First-principles data

LDA run on bilayer of α-In2Se3-type In2S3 (fourfold side up) on α-In2Se3-type In2S3 (fourfold side down) midway between AbBcA BaCcB and AbBcA CbAaC stacking, at -2% biaxial strain, sites lettered from the bottom, anions in capitals (remark: not checked against measurements; a layer's own planes slip at some shifts, so it may keep its form only by symmetry) finished: total energy relative to the AbBcA BaCcB stacking = 19.10 meV per unit cell, interlayer separation measured between the facing planes of atoms = 2.956 angstrom